Within DFT-r2SCAN, ZnGaN$_{2}$ in P3m1, No. 156 is found to have an enthalpy of formation of -0.30 eV/atom.
CuSi$_{2}$ in Cmcm, No. 63 was studied in DFT-r2SCAN, where its enthalpy of formation equals 0.01 eV/atom.
Within r2SCAN+U, FeCr3O6 in R3 is found to have an enthalpy of formation of -2.20 eV/atom.
Within r2SCAN+U, Cu3(BO3)2 in P21/c is found to have an enthalpy of formation of -1.59 eV/atom.
VAl$_{3}$C$_{3}$ in P6$_{3}$/mmc, No. 194 was studied in DFT-r2SCAN, where its enthalpy of formation equals -0.20 eV/atom.
Within DFT-r2SCAN, CaZnZrS$_{4}$ in P4$_{1}$22, No. 91 is found to have an enthalpy of formation of -1.69 eV/atom.
Cu2Be2GeO5 in P1 was studied in DFT-r2SCAN, where its enthalpy of formation equals -1.79 eV/atom.
YHf3N5 in P63/mmc was studied in DFT-r2SCAN, where its enthalpy of formation equals -1.80 eV/atom.